Calculated properties

crystal; symmetry; method; energy of mixing from Cu2HgSiS4 and Cu2HgSiTe4 in the Pmn21 structure [meV/atom]
Cu4Hg2Si2Te5S3; P1; HSE06; 35.60